{"compound": "orthorhombic Bi2Sn2La5", "space_group": "Cmce", "method": "r2SCAN+rVV10", "magnetisation [T]": 0.036, "spin polarisation at Fermi level [%]": 43}
{"compound": "monoclinic EuGa2O7B2", "space_group": "C2", "method": "r²SCAN", "magnetisation [T]": 0.48, "spin polarisation at Fermi level [%]": 84}
{"compound": "monoclinic WBaF7", "space_group": "P2_1/m", "method": "r2SCAN+U", "magnetisation [T]": 0.090}
{"compound": "cubic GaNiFe6N2", "space_group": "Fm-3m", "method": "r²SCAN", "magnetisation [T]": 1.66, "spin polarisation at Fermi level [%]": -82}
{"compound": "rhombohedral PuTl2NaI6", "space_group": "R3", "method": "r2SCAN+U", "magnetisation [T]": 0.13}
{"compound": "Mo3Co3N", "space_group": "Fd-3m", "method": "r²SCAN", "magnetisation [T]": 0.84, "spin polarisation at Fermi level [%]": -50}
{"compound": "La8In2Al", "space_group": "C2/m", "method": "r²SCAN", "magnetisation [T]": 0.013, "spin polarisation at Fermi level [%]": 8}
{"compound": "monoclinic FeMn2Se4", "space_group": "C2/m", "method": "r²SCAN", "magnetisation [T]": 0.33, "spin polarisation at Fermi level [%]": 100}
{"compound": "monoclinic Ba8GeN2", "space_group": "C2/m", "method": "r2SCAN+rVV10", "magnetisation [T]": 0.007, "spin polarisation at Fermi level [%]": -50}
{"compound": "orthorhombic PtNi3", "space_group": "Pmm2", "experiment": "Ni0.75Pt0.25 (alloy): saturation moment per atom 0.44 μB", "method": "r²SCAN", "magnetisation [T]": 0.66, "spin polarisation at Fermi level [%]": -73}
{"compound": "rhombohedral Ti2ZrCrS6", "space_group": "R3", "method": "r²SCAN", "magnetisation [T]": 0.23, "spin polarisation at Fermi level [%]": 4}
{"compound": "cubic Mg3KRb4F12", "space_group": "Im-3m", "method": "r²SCAN", "magnetisation [T]": 0.038, "spin polarisation at Fermi level [%]": -99}